Calculated properties

PBE0-D3(BJ)//ωB97X-D3(BJ) gives electron-impact ion-pair formation from gas-phase MoF$_3$Cl$_2$ giving MoF$_2$Cl$_2$⁺ and F⁻ (remark: not checked against measurements) a reaction threshold energy from thermochemistry at 0 K of 9.43 eV.